DFT results

According to HSE06 hybrid DFT, an As vacancy near the As-terminated In0.5Ga0.5As(001)/Al2O3 interface (9.7 Å into the In0.5Ga0.5As from interface 1, the upper As-terminated (001) face of In0.5Ga0.5As against Al2O3, site bonded to 2 Ga + 2 In) (remark: one site in one model; one charge is only metastable; this method missed its lab check) has a trap energy ET − EV for the +2/+1 transition, with respect to the a-Al2O3 valence band of 3.48 eV, a separation between the amorphous Al2O3 conduction-band edge and the +2/+1 trap level, EC − Et of 1.96 eV, a thermodynamic charge transition level ε(+1/0) referenced to the In0.5Ga0.5As valence band maximum of 0.76 eV, a conduction band minimum of In0.5Ga0.5As minus the (+1/0) charge transition level of -0.24 eV, a trap energy ET − EV for the +1/0 transition, with respect to the a-Al2O3 valence band of 4.82 eV and a separation between the amorphous Al2O3 conduction-band edge and the +1/0 trap level, EC − Et of 0.62 eV.
At the HISS level, the gallium–vacancy complex (GaAl–VO) in alpha-aluminum oxide [R-3c] (spin state with total moment 0 μB for defect charge +2 and 1 μB for defect charge +1, metastable form of the defect at charge +2) (remark: one charge is never the lowest (negative U); such values missed their lab check) shows an Eem^vert (e⁻ capture, initial q = +2) of 3.87 eV, a Franck-Condon photoionization energy for electron release from charge +1 of 7.26 eV, a vertical emission energy for radiative hole capture at charge state +1 of 2.19 eV and an optical ionization energy (vertical) for hole detrapping from charge +2 of 5.57 eV.
At the rev-vdW-DF2 on r2SCAN+rVV10 geometries level, Ga single atom + 2 V_Se (adjacent, both top layer) in free-standing 1H-WSe2 monolayer (remark: not checked against measurements) shows an activation energy for passing through the sheet from above, starting from the landing site of 3.36 eV and an Ea for penetration of the sheet from below, from the landing site of 2.79 eV.
According to HSE06 on r2SCAN geometries, an O atom (neighbours Zn at 2.03 Å (which has 5 O), In at 2.05 Å (6 O), In at 2.14 Å (4 O); 3.57 Å from the defect) at an O vacancy with one H 3.0 Å away (charge -1; as H on metal; the missing O was bonded to 1 In, 1 Ga and 1 Zn; the metals nearest to the vacant site are Zn at 1.6 Å, In at 2.0 Å, Ga at 2.5 Å, Zn at 3.1 Å and Zn at 3.5 Å) in amorphous InGaZnO4 generated with a cooling rate of 270 K/ps (remark: such values missed their lab check; a learned potential made the glass; it may ionize in a larger cell; metals trap two of the electrons, and in HSE06 such forms are almost never as stable as charge +1; includes a lasting rearrangement of the glass) has a C_Q(¹⁷O) of 5.52 MHz and a quadrupolar asymmetry parameter ηQ of 0.06.
At the rev-vdW-DF2 on r2SCAN+rVV10 geometries level, the reaction Si-H + HBr → Si-Br + H2 of one molecule with one Si-H bond in Si-rich a-SiN:H with 13 at.% H (Si52N56H16 model) (lowest among the bonds of this kind examined) (remark: barely checked against measurements; the glass is a bond-switching model; probably about 0.2 eV too low, to judge by coupled cluster on molecules; the molecule may have easier ways to react) shows a barrier height ΔE‡ relative to the infinitely separated molecule and glass of -0.12 eV.
At the r2SCAN meta-GGA level, Mo3Si [Pm-3n] (Cr3Si-type structure, in tension along [100], other stresses relaxed) (remark: past the first instability in r2SCAN) shows a length of the most stretched Mo–Mo bond at 20% tensile strain of 2.931 Å, a length of the most stretched Mo–Mo bond at 22.5% tensile strain of 2.992 Å, a length of the most stretched Mo–Mo bond at 25% tensile strain of 3.053 Å, a length of the most stretched Mo–Mo bond at 27.5% tensile strain of 3.114 Å, a length of the most stretched Mo–Mo bond at 30% tensile strain of 3.175 Å and a length of the most stretched Mo–Mo bond at 32.5% tensile strain of 3.236 Å.
At the RPBE//rev-vdW-DF2 level, HI(a) → H(a) + I(a) on the Mo(110) surface predosed with bromine to a coverage of 6.2 atoms/nm² (1.12 nm² surface supercell) (remark: the saddle is mainly another motion than the bond's breaking) shows an activation barrier for the back reaction starting from separately adsorbed products of 2.22 eV.
According to RPBE on r2SCAN geometries, vacancy-assisted titanium migration in Ni2Al3 [P-3m1] (substitutional on the Al site, paired with V_Al) (remark: the same calculation in r2SCAN missed its lab check; an upper bound) has an activation energy of diffusion at a fixed vacancy concentration of 0.60 eV.
At the HSE06 ΔSCF on r2SCAN+rVV10 geometries level, an N atom (in a molecule with no bond to the surface; bonded to C and W; one of 2 alike) of intact adsorbed W(NtBu)2(NMe2)2 on α-cristobalite SiO2(101) surface with 2.4 OSi(CH3)3 and 2.4 OH groups per nm² (coverage 0.61 × 10¹⁴ cm⁻²) (remark: not checked against measurements; one of several forms of this termination) shows a core-level N 1s binding-energy shift (relative to N bonded to C and W in gaseous W(NtBu)2(NMe2)2) of -0.75 eV.
At the LAK on r2SCAN geometries level, an O atom (bonded to 1 In and 2 Ga at 1.82 to 2.12 Å) (the lower in coupling of 2 such) in amorphous indium gallium oxide with an atomic In:Ga ratio of 1:2 (quenched, defect-free, sample ID 6) (remark: such values missed their lab check; a learned potential made the glass) shows a C_Q(¹⁷O) of 4.73 MHz.
At the r2SCAN on HSE06 geometries level, F on O's site next to F on O's site in rutile TiO2 [P42/mnm] (charge 0, spin 1, about C2 symmetry, nucleus: O with 3 Ti at 1.87 to 2.03 Å, 2.03 Å from the atom with the most spin, mean of 2 alike) (remark: the sign means little, as η is near 1) shows a ¹⁷O quadrupole coupling constant of 1.16 MHz.
At the LAK on r2SCAN geometries level, InSb (F-43m) with Ge on 1.56% of the Sb sites (2.3×10²⁰ cm⁻³) (periodic array of neutral dopants, at the undoped r2SCAN+rVV10 lattice, no spin-orbit coupling) (remark: not checked against measurements) shows a doping-induced valence band edge shift (aligned at the host cores) of 0.033 eV, an unfolded weight at the valence band edge Ev of 99 %, a Ge contribution to the valence band maximum of 1.6 %, a doping-induced conduction band edge shift (aligned at the host cores) of 0.012 eV, a band-unfolding weight of the CBM state of 100 % and a Ge share of the CB edge of 0.8 %.
According to r2SCAN + Landauer transport, the (10-16)[1-210] symmetric tilt grain boundary in hcp Hf (remark: this method missed its lab check; may not be converged) has a RA product of 3.32 fΩ m², a mean electron reflection probability of 65.6 % and a G/A (Landauer) of 0.1976 ×10¹⁵ S/m².
According to HSE06 hybrid DFT, C on O's site next to La on Hf's site in HfZrO4 [Pc] (polar orthorhombic phase, Hf and Zr in alternate (001) planes, charge 0, spin 1/2, on the O site with 2 Hf and 2 Zr at a mean 2.19 Å, about C1 symmetry, nucleus: Zr with 6 O at 2.05 to 2.18 Å and 1 C at 2.59 Å, 2.59 Å from the atom with the most spin) (remark: this charge is never the stable one; the isotropic part is numerically unsure by about 3 MHz; the isotropic part lacks core polarization) has a smallest-magnitude principal value of the ⁹¹Zr hyperfine tensor of -25.8 MHz, an intermediate-magnitude principal value of the ⁹¹Zr hyperfine tensor of -28.8 MHz and an A(⁹¹Zr) principal value (largest in magnitude) of -53.9 MHz.
According to r2SCAN+rVV10, zinc blende GaN with Zn on 12.5% of the cation sites and Ge on 12.5% of the cation sites (stress-free, one quasi-random Ga36Zn6Ge6N48 cell) has an average effective coordination number of N of 3.9 and an average bond length of N of 1.939 Å.
According to TASK, an O vacancy near the interface of amorphous Al2O3 on the (001) surface of bixbyite In2O3 (d = 5.1 Å from interface 2 into a-Al2O3, local coordination 3 × Al) (remark: one site in one model; one charge is only metastable; a nearby site is lower; a lower state of another sort isn't counted; the defect moves or rebonds away from this site; a lower structure may be missing; the same calculation in HSE06 missed its lab check) has an ε(+2/+1) relative to the valence band maximum of bixbyite In2O3 of 4.06 eV and an ε(+2/0) relative to the valence band maximum of bixbyite In2O3 of 3.61 eV.